Computed values

According to rev-vdW-DF2, outward B diffusion at Ru(0001) (1.7 B atoms/nm², from its most stable site up to 2.15 Å deep to that on the surface) (remark: not checked against measurements) has an overall energy barrier without zero-point correction of 1.11 eV, a ZPE correction to the activation energy of 0 eV and a frequency factor at 300 °C of 5.9e+12 s⁻¹.
At the RPBE on rescaled rev-vdW-DF2 geometries level, outward B diffusion at stepped Mo(321) (1.8 B atoms/nm², from its most stable site up to 2.15 Å deep to that on the surface) (remark: not checked against measurements) shows an overall energy barrier without zero-point correction of 1.04 eV.